First-principles data

diamond cubic Si, point defect Ni_Si, charge state -1, 1 unpaired electron / DFT-r2SCAN (remark: rough, as its electronic state depends on the k-points) / Ni–Si distance to the 2 nearest Si neighbors: 2.22 Å / d(Ni–Si) for the 3rd–4th nearest Si atoms: 2.24 Å